Calculated properties

Q: What does r2SCAN+U give for rhombohedral UCsI6 (R-3, #148)?
A: The net magnetic moment μ is 0.00 μB/atom.